Simulation summary

| compound | space group | functional | result |
|---|---|---|---|
| rhombohedral SnTe2 (tin ditelluride) | R-3m | r²SCAN+rVV10 | Bader partial charge averaged over Sn sites 0.82 e; Bader partial charge averaged over Te sites -0.41 e |
| monoclinic Hf2NiSi2 | C2/m | r2SCAN | Bader partial charge averaged over Hf sites 1.48 e; Bader partial charge averaged over Ni sites -0.92 e; Bader partial charge averaged over Si sites -1.02 e |